Simulation summary

monoclinic hafnium dioxide (P21/c), niobium-silicon pair (Nb_Hf–Si_Hf), charge 0, spin 1/2, about C1 symmetry, nucleus: O with 1 Nb at 2.01 Å and 2 Hf at 2.15 to 2.18 Å, 2.01 Å from the atom with the most spin by HSE06 → isotropic hyperfine interaction with the oxygen-17 nucleus 3.09 MHz, ¹⁷O anisotropic hfi parameter (A∥ − a)/2 -3.23 MHz, ¹⁷O quadrupolar coupling constant CQ -1.21 MHz, nuclear quadrupole coupling asymmetry η 0.36, net spin within the atom's Voronoi cell 0.020 electrons, PAW-sphere p spin population of the atom -0.001 electrons
α-Al2O3 (R-3c), Cl on O's site next to Cl on O's site, charge +1, spin 1/2, about C1 symmetry, nucleus: O with 4 Al at 1.84 to 1.97 Å, 2.63 Å from the atom with the most spin by DD-PBE0 on HSE06 geometries (remark: this charge is never the stable one) → isotropic hyperfine interaction with the oxygen-17 nucleus -123 MHz, ¹⁷O anisotropic hfi parameter (A∥ − a)/2 -11.8 MHz, ¹⁷O quadrupolar coupling constant CQ 2.09 MHz, net spin within the atom's Voronoi cell 0.096 electrons